Simulation summary

Within LDA, AlBP$_{2}$ (Pmn2$_{1}$) is found to have an average volume per atom of 15.2 Å³/atom. Within HSE06, thortveitite-type dimagnesium diphosphate is found to have an E$_{f}$ of -2.73 eV/atom.